A-lanthanum oxide, La-site Cr (Cr_La), net magnetization 4 μB (q = -1), 5 μB (q = -2), metastable geometry for q = -1
functional: hybrid DFT (HSE06)
remark: one charge is never the lowest (negative U); the spin is unsure; the host also self-traps holes; such values missed their lab check
emission FWHM at 0 K for hole capture in charge state -2: 0.50 eV

reaction ZrCp2Cl2(g) + 2 SiH3CH3(g) → ZrSi2(s) + 2 CpH(g) + 2 CH4(g) + 2 HCl(g)
functional: RPBE//rev-vdW-DF2
remark: this method missed its lab check, putting depositions too far uphill
electronic energy of reaction: 2.18 eV
reaction free energy ΔG(T = 200 °C, p_i = 1 bar for each gas): 0.45 eV
reaction free energy ΔG(T = 300 °C, p_i = 1 bar for each gas): 0.08 eV
reaction free energy ΔG(T = 400 °C, p_i = 1 bar for each gas): -0.29 eV

reaction Mo(CH2CHCH2)Cp(CO)2* → Mo(cyclo[CCHCHCHCH])(CH2CHCH2)(CO)2* + H* on Mo(111)
functional: rev-vdW-DF2
remark: this method missed its lab check
E_TS relative to the gas-phase reactant: -4.29 eV

amorphous mixed oxide of indium, gallium and zinc in the atomic proportions 5:1:6, O atom (bonded to 1 In and 2 Zn; to 1 In and 3 Zn without the defect; 2.52 Å from the defect) at an O vacancy (charge +2; the missing O was bonded to 2 In and 1 Ga; nearest metals Ga at 1.8 Å, In at 2.4 Å, In at 2.6 Å, Zn at 3.2 Å and In at 3.5 Å)
functional: LAK on r2SCAN geometries
remark: such values missed their lab check; a learned potential made the glass; the sign means little, as η is near 1
¹⁷O quadrupole coupling C_Q (eQV_zz/h): 4.56 MHz

interstitial Ni in a-Si:H with 10 at.% H, for q = 0, averaged over cells with only the lowest-energy site of each counted
functional: DD-PBE0 on r2SCAN geometries
remark: not checked against measurements; a learned potential made the glass; the glass settled further in some cells
E_sol vs. isolated Ni atom: -4.82 eV

gaseous Pt(CO)3(py), name: tricarbonyl(pyridine)platinum
functional: binary-encounter-Bethe (BEB) theory on G0W0 levels//ωB97X-D3(BJ)
remark: not checked against measurements
peak total electron-impact ionisation cross-section: 29.7 Å²
electron energy at the ionization cross section maximum: 80 eV

TiF4(ads) → TiF3(ads) + F(ads) on Ti5Si3(0001) with mixed Si/Ti termination
functional: rev-vdW-DF2
remark: this method missed its lab check; the saddle has no imaginary mode on a rigid slab; the program warned about an electronic state
E_TS relative to the gas-phase reactant: -2.42 eV

atomistic model 3 of SiO2 on the (001) surface of silicon, Si vacancy with added 4 H (charge 0; 3.4 Å into the Si from the interface; nearest its centre are H at 1.1 Å, H at 1.2 Å and H at 1.2 Å) in a stack
functional: PBEsol on HSE06 geometries
remark: atoms' shifts narrowly missed their lab check; one small model of the interface
Si 2p ΔBE due to the defect (initial state, single atom, r = 2.5 Å from the defect centre): -0.29 eV
Si 2p ΔBE due to the defect (initial state, single atom, r = 2.6 Å from the defect centre): -0.29 eV
mean initial-state Si 2p core-level shift (CLS) in binding energy due to the defect for 2 atoms at 2.7 Å from its centre: -0.35 eV
Si 2p ΔBE due to the defect (initial state, single atom, r = 3.7 Å from the defect centre): 0.00 eV
Si 2p ΔBE due to the defect (initial state, single atom, r = 3.8 Å from the defect centre): 0.00 eV
mean initial-state Si 2p core-level shift (CLS) in binding energy due to the defect for 3 atoms at 3.9 Å from its centre: -0.03 eV

wurtzite aluminum nitride, C–vacancy defect pair (C_N–V_Al), spin-polarized, total moment 1 μB at charge state -1 and 0 μB at charge state -2
functional: hybrid DFT (HSE06)
remark: one charge is never the lowest (negative U)
ΔQ (-1/-2): 1.15 amu^½ Å
maximum atomic displacement between charge states -1 and -2: 0.13 Å

reaction Cu(acac)2(g) + 1/2 (CH3)2NNH2(g) → Cu(s) + 4/3 Hacac(g) + 2/3 CH3CCH(g) + 2/3 CH2CO(g) + 1/2 CH2NH(g) + 1/2 HCN(g) + 2/3 H2O(g), Hacac: acetylacetone (enol), acac: acetylacetonate
functional: RPBE//rev-vdW-DF2
remark: this method missed its lab check, putting depositions too far uphill
electronic energy of reaction: 1.56 eV
reaction free energy ΔG(T = 200 °C, p_i = 1 bar for each gas): -0.98 eV
reaction free energy ΔG(T = 300 °C, p_i = 1 bar for each gas): -1.44 eV
reaction free energy ΔG(T = 400 °C, p_i = 1 bar for each gas): -1.91 eV

Si(111), with one H on each top Si atom, then modified (added H: 5.2 per nm²), recoil ejection of H from the surface, kick along the outward normal to the H atom, which has 1 H-Si bond to the surface and is outermost, 1.15 nm² cell at 0 K, one trajectory after a recoil of 4.29 eV
functional: r2SCAN molecular dynamics
largest force drawing H back toward the surface: 2.73 eV/Å
hydrogen height increase Δh at peak force: 1.15 Å
angle between the flight direction and the surface normal as the H comes clear: 90 deg
parallel kinetic energy E_∥ of H on clearing the surface: 0.21 eV
substrate kinetic energy as the hydrogen atom escapes from the surface: 0.12 eV
max atomic displacement (slab atoms, at the time of H escape): 0.58 Å

reaction Cu(hfac)(cod)* → Cu(hfac)* + cod* on Al-terminated θ-CuAl2(001) precovered with 1.6 CH3CH(CH2)CH3 per nm², 1.83 nm² cell, cod: 1,5-cyclooctadiene, hfac: hexafluoroacetylacetonate
functional: rev-vdW-DF2
remark: this method missed its lab check on clean surfaces' barriers; the surface itself rearranges; an adsorbed state may be short-lived; it may split as it lands; the layer has a lower arrangement that the search missed; the saddle has no imaginary mode on a rigid slab; the layer rearranges into a lower form than its reference; further bonds break past the saddle
E_TS − E_IS, with the adsorbed reactant as initial state: 1.12 eV

4H-silicon carbide (space group P6_3mc, hexagonal), Ga–vacancy defect pair (Ga_Si–V_C), 4H polytype, charge 0, spin 1/2, on the hexagonal site of Si and the quasi-cubic site of C, about Cs symmetry, nucleus: Si with 3 C at 1.87 to 1.89 Å, with the most spin
functional: hybrid DFT (HSE06)
remark: the isotropic part lacks core polarization
²⁹Si principal hyperfine coupling constant (smallest in magnitude): -346 MHz
intermediate-magnitude principal value of the ²⁹Si hyperfine tensor: -347 MHz
largest-magnitude principal component of A(²⁹Si): -489 MHz

interstitial O near the interface of amorphous ZrO2 on amorphous Al2O3, 0.2 Å into the amorphous Al2O3 from interface 2, bonded to 1 Al + 1 O + 2 Zr at charge 0, bonded to 1 Al + 2 Zr at charge -2
functional: TASK
remark: one site in one model; not converged with the cell's size; the same calculation in HSE06 missed its lab check
effective U for charge state -1: -0.43 eV

an extra S atom in amorphous Ta2N, in one cell, at the most stable site, with nearby atoms Ta 2.38, Ta 2.39, Ta 2.41, Ta 2.47, Ta 2.53, Ta 2.62, Ta 2.93 Å away, without zero-point energy
functional: RPBE on rescaled r2SCAN geometries
remark: not checked against measurements; a most stable site has a host atom moved to another place, and a lower one may have been missed; a learned potential made the glass
solution energy per atom at the most stable site relative to triplet S2 gas: -1.88 eV

hydroxylated bixbyite In2O3(111), with 3.4 bridging OH per nm², N atom (in C4H12NSi; bonded to 2 C and Si, and to In of the surface) of the adsorbed product of the step O-H* + SiH2(NEt2)2 → O-SiH2(NEt2)* + HNEt2, coverage 0.56 per nm²
functional: r2SCAN ΔSCF on r2SCAN+rVV10 geometries
remark: its lab check passed, but had no case like this; the product may have lower forms
N 1s binding energy (referenced to the vacuum level of the adsorbate-free surface, calibrated to one measured line): 403.08 eV